First-principles data

We ran r2SCAN on a neutral Rh vacancy (site 2 of 2) in BaRh2Si9 in P-1 (48-atom cell) and found that its mean outward relaxation of the nearest neighbours around the defect is -0.068 Å and its maximum host-atom displacement is 0.186 Å. When a gold dopant on a copper site (AuCu) (site 2 of 2) in Co3AgCu in Pm, no. 6 (1 in 8) is calculated with GAM, the electronic density of states near the Fermi level (within about 0.4 eV) is 1.062 states/eV per atom, the spin polarisation of the electronic states near the Fermi level is -74.96 %, the total magnetization of the cell is 42.84 Bohr magnetons and the largest on-site spin moment is 1.883 Bohr magnetons. When a Ca2O2Cl3(010) slab in C2/m, no. 12 (8.0 Å film) is calculated with HSE06, the ionization energy is 6.5 eV. When Sr5CaO6 in C2/m, no. 12 is calculated with LDA, the lowest zone-centre optic mode frequency (negative when imaginary) is 121.6 1/cm. We ran PBEsol on the (100) surface of Ag2ZnSiO4 in I-4 (7.4 Å film) and found that its EA is 5.6 eV. We ran B3PW91 on LiScPb2O6 in R3 and found that its computed widest band gap in the vicinity of the Fermi level is 2.556 eV and its computed highest occupied to lowest unoccupied eigenvalue gap is 2.556 eV. We ran r2SCAN+SOC on La2Rh2In in P4/mbm, no. 127 and found that its electronic density of states near the Fermi level (within about 0.4 eV) is 0.601 states/eV per atom. When a 2D form of ZrTeSe4 in C2/m, no. 12 (1 layer) is calculated with rVV10, the ionization energy is 5.9 eV. We ran PBEsol on a Rh5Ni(110) slab in P4/mmm, no. 123 (3.8 Å film) and found that its workfunction is 5.3 eV. When neutral interstitial hydrogen (H(i)) in IrPt3 in Pm-3m, no. 221 (32-atom cell, Ir-rich) is calculated with HSE06 (remark: doubtful: it includes the strain energy of another functional's geometry), the E_f is 0.5 eV. We ran r2SCAN-L on a neutral gold-site vacancy (VAu) (site 5 of 5) in Mg3Au12In in P4/mmm, no. 123 (32-atom cell, from the pure elements) (remark: doubtful: it includes the strain energy of another functional's geometry) and found that its E_f is 0.1 eV. We ran HSE06+D3 on a 2D form of VOF2 in Imm2, no. 44 (1 layer) and found that its largest on-site spin moment is 1.076 Bohr magnetons. When an antimony dopant on a sulfur site (SbS) (site 3 of 5) in Sn4PtS10 in P-3m1, no. 164 (1 in 30) is calculated with r2SCAN+rVV10 (remark: doubtful: the moment doesn't fit the electron count, so bands are partly filled on this k-mesh), the computed widest band gap in the vicinity of the Fermi level is 0.249 eV and the computed highest occupied to lowest unoccupied eigenvalue gap is 0.000 eV. We ran r2SCAN on As substituting for P (next to 4 Cu and 3 Zr) in Zr2Cu2P3 in P-1 (1 in 12) and found that its cell parameter a is 3.682 Å, its b-axis lattice constant is 7.010 Å, its unit-cell parameter c is 9.283 Å, its mean dopant–neighbour distance over the 7 closest atoms is 2.536 Å and its relative change in volume per atom is 0.979 %. When an antimony dopant on a selenium site (Sb(Se)) (site 7 of 7) in Mo3VSe7Te in P3m1, no. 156 (14.3% Sb) is calculated with PBEsol+DMFT, the highest long-lived on-site d-electron moment in the paramagnetic (PM) phase is 0.682 Bohr magnetons and the maximum instantaneous local moment of a d shell is 1.919 Bohr magnetons. When the (001) surface of NiAl12 in Im-3 (11.2 Å film) is calculated with LDA (remark: doubtful), the electronic density of states near the Fermi level (within about 0.2 eV) is 0.396 states/eV per atom. We ran MACE-MPA-0 (machine-learned potential) on Y substituting for V in VPt3 in Pm-3m (1 in 8) and found that its ΔE_sub is -1.7 eV. We ran PBEsol on a neutral niobium-site vacancy (VNb) in Nb2FePtSn2 in I-42d, no. 122 (24-atom cell) (remark: doubtful: the moment doesn't fit the electron count, so bands are partly filled on this k-mesh) and found that its total magnetization of the cell is 1.323 Bohr magnetons and its largest on-site spin moment is 0.902 Bohr magnetons. We ran PBEsol on Co2GaGe in Fm-3m, no. 225 and found that its electronic density of states near the Fermi level (within about 0.2 eV) is 0.409 states/eV per atom, its mean Fermi speed is 4.619 10⁵ m/s, its spin polarisation of the electronic states near the Fermi level is 28.59 %, its Hill shear modulus is 59.16 GPa, its aggregate Young's modulus Y (VRH) is 160.9 GPa and its second-order elastic constant C11 is 269.9 GPa. When a Ba2Zn2O2SeTe(11-20) slab in P3m1, no. 156 (4.2 Å film) is calculated with r2SCAN+D3(BJ)-ATM, the EA is 1.5 eV. When a CaSiN2(110) slab in I-42d, no. 122 (5.5 Å film) is calculated with MS1 (remark: doubtful: it includes the strain energy of another functional's geometry), the surface energy γ is 1.5 J/m². We ran HSE06 on Nb5Pt in P-1, no. 2 and found that its computed bandgap is 0.0 eV. We ran PBEsol on MnNi3Te2Se2 in Cmm2, no. 35 and found that its electronic density of states near the Fermi level (within about 0.4 eV) is 0.671 states/eV per atom. We ran rev-vdW-DF2 on GeBi2Se4 in Cm, no. 8 and found that its atomic volume is 27 Å³ per atom.